Computed values

At the RPBE level, a hexagonal Pd6SnSi2(11-21) slab [P-6] (remark: on the PdSi side of (11−21), nearest to Pd and Si) shows a dissociative adsorption barrier of gas-phase CO2 (RPBE) of 0.93 eV, a RPBE energy of the CO2 dissociation transition state relative to the gas-phase molecule and clean surface of 0.93 eV and a RPBE energy of CO2 fragments coadsorbed on neighboring sites of 0.22 eV.